DFT results

Within derived from our DFT code (r²SCAN) and from the RPA on formation and cohesion (on PBE's orbitals), rhombohedral MgZrN2 (space group R-3m) is found to have a formation energy correction (RPA) of 0.10 eV atom⁻¹.
Within derived from our DFT code (r²SCAN) and from the RPA on formation and cohesion (on PBE's orbitals), half-Heusler ScPtSb is found to have a formation energy correction (RPA) of 0.06 eV atom⁻¹.
PdH (space group F-43m) was studied in derived from ABINIT (r²SCAN) and from the RPA on formation and cohesion (on PBE's orbitals), where its formation energy correction (RPA) equals 0.09 eV atom⁻¹.
rhombohedral TiNbN2 (space group R3m) was studied in derived from our DFT code (r²SCAN) and from the RPA on formation and cohesion (on PBE's orbitals), where its formation energy correction (RPA) equals 0.15 eV atom⁻¹.
tetragonal Ti4N5 (space group I4/m) was studied in derived from our DFT code (r²SCAN) and from the RPA on formation and cohesion (on PBE's orbitals), where its formation energy correction (RPA) equals 0.24 eV atom⁻¹.
cubic Rh3H8 (space group Pm-3m) was studied in derived from our DFT code (r²SCAN) and from the RPA on formation and cohesion (on PBE's orbitals), where its formation energy correction (RPA) equals 0.14 eV atom⁻¹.